formula & space group & system & functional & remark & result \\
\hline
Ir & Fm$\bar{3}$m & kink on the close-packed B-type step (triangular microfacet) on the (111) surface, unreconstructed, from the vicinal (13 15 7) surface with kinks 9.5 Å apart and terraces 7.8 Å wide & RPBE on rescaled PBEsol geometries & the same calculation in r2SCAN+rVV10 missed its lab check; not converged with the slab's thickness or the k-mesh & kink formation energy 304 meV; mean distance between thermal kinks (estimated at 25 °C for independent kinks) 19000 nm; mean distance between thermal kinks (estimated at 200 °C for independent kinks) 240 nm; mean distance between thermal kinks (estimated at 400 °C for independent kinks) 26 nm \\
Cu & Fm$\bar{3}$m & kink on the close-packed B-type step (triangular microfacet) on the (111) surface, unreconstructed, from the vicinal (13 15 7) surface with kinks 8.8 Å apart and terraces 7.3 Å wide & GGA-PBEsol & the same calculation in r2SCAN+rVV10 missed its lab check; not converged with the slab's thickness or the k-mesh & kink formation energy 149 meV; mean distance between thermal kinks (estimated at 25 °C for independent kinks) 43 nm; mean distance between thermal kinks (estimated at 200 °C for independent kinks) 5.2 nm; mean distance between thermal kinks (estimated at 400 °C for independent kinks) 1.9 nm \\
Mo & Im$\bar{3}$m & step kink (step edge ∥ [001]) on the (110) surface, unreconstructed, from the vicinal (10 5 -1) surface with kinks 7.8 Å apart and terraces 6.6 Å wide & RPBE on rescaled PBEsol geometries & the same calculation in r2SCAN+rVV10 missed its lab check; not converged with the slab's thickness or the k-mesh; negative in at least one functional, perhaps from numerical error or the kinks' interaction & kink formation energy -41 meV \\